Simulation summary

HSE06 on r2SCAN geometries predicts that rhodium interstitial in amorphous CaMgSi<sub>2</sub>O<sub>6</sub> (q = +2, E<sub>F</sub> = E<sub>g</sub>/2 above the VBM, average of the lowest-energy sites of all cells) (remark: not checked against measurements; a learned potential made the glass) has a dissolution energy with respect to a free Rh atom of -2.29 eV. optB86b-vdW on r2SCAN geometries gives Ca<sub>Si</sub> in nickel monosilicide [Pnma, No. 62] (remark: not checked against measurements) a solution energy of Ca relative to bulk Ca and bulk Si of 1.41 eV. r2SCAN+rVV10 gives one triplet O2 molecule in Al<sub>2</sub>O<sub>3</sub> with an amorphous structure (lowest-energy site in one cell, centered 2.47 Å from the nearest atom of the pristine glass, shortest contact O–Al 2.40 Å) (remark: not checked against measurements; a learned potential made the glass; the search can miss sites where the gas takes an electron or reacts) an incorporation energy relative to the isolated gas species (negative if bound) of 1.02 eV and an E<sub>sol</sub>(with ZPE) − E<sub>sol</sub>(without ZPE) of 0.06 eV. r2SCAN on r2SCAN+rVV10 geometries gives one NO molecule in low-k organosilicate glass (SiCOH) with a 1:1 CH3:Si ratio (Si<sub>22</sub>C<sub>22</sub>O<sub>33</sub>H<sub>66</sub> supercell) (lowest-energy site in one cell, centered 2.64 Å from the nearest atom of the pristine glass, shortest contact N–H 2.49 Å) (remark: not checked against measurements; the glass is a bond-switching model; the search can miss sites where the gas takes an electron or reacts) an incorporation energy relative to the isolated gas species (negative if bound) of -0.09 eV. PBEsol on r2SCAN geometries predicts that an extra Sb atom in amorphous Ru50Ta50 (relaxed from the largest voids, mean over sites) (remark: not checked against measurements; a learned potential made the glass) has a solution energy with respect to elemental bulk Sb of 0.38 eV and a transition-state solution energy for the easiest hop, relative to bulk antimony of 1.96 eV. PBEsol on r2SCAN geometries gives molybdenum interstitial in amorphous As<sub>2</sub>Se<sub>3</sub> (q = +5, E<sub>F</sub> = E<sub>g</sub>/2 above the VBM, average of the lowest-energy sites of all cells) (remark: not checked against measurements; a learned potential made the glass; the guest binds to a flaw of the glass in some cells) a solution energy with respect to elemental bulk Mo of 3.17 eV and a dissolution energy with respect to a free Mo atom of -3.94 eV. PBEsol on r2SCAN geometries gives Y<sub>Mo</sub> in molybdenum monocarbide [P-6m2, No. 187] (remark: not checked against measurements) a solution energy of Y relative to bulk Y and bulk Mo of 3.52 eV. DFT (r2SCAN) predicts that Si<sub>i</sub> in hafnium diboride [P6/mmm, No. 191] (remark: not checked against measurements; may not be converged with the cell's size; it pushes an atom of B off its site) has a Si defect formation energy (reference: elemental bulk Si) of 8.57 eV. rev-vdW-DF2 on r2SCAN+rVV10 geometries gives one H2O molecule in As<sub>2</sub>Se<sub>3</sub> with an amorphous structure (lowest-energy site in one cell, centered 1.5 Å from the nearest atom of the pristine glass, shortest contact H–Se 2.37 Å) (remark: not checked against measurements; a learned potential made the glass) an incorporation energy relative to the isolated gas species (negative if bound) of -0.54 eV. PBEsol on rescaled r2SCAN geometries gives interstitial C in TaB2 [P6/mmm] (most stable site, C taken from CH4 with release of H2) (remark: not checked against measurements; the real crystal is probably full of vacancies, unlike this ideal one) a solution energy E<sub>sol</sub> excluding zero-point energy of 7.01 eV and a solution energy E<sub>sol</sub> with r²SCAN ZPE of 6.50 eV. PBEsol on r2SCAN geometries predicts that Ir<sub>i</sub> in vanadium nitride [P-6m2, No. 187] (remark: not checked against measurements; it pushes an atom of N off its site) has an Ir defect formation energy (reference: elemental bulk Ir) of 13.49 eV. DFT (r2SCAN) gives rhodium interstitial in amorphous Ta<sub>2</sub>O<sub>5</sub> (charge state 0, averaged over the lowest-energy site in each cell) (remark: not checked against measurements; a learned potential made the glass) a solution energy with respect to elemental bulk Rh of 2.32 eV and a dissolution energy with respect to a free Rh atom of -3.09 eV.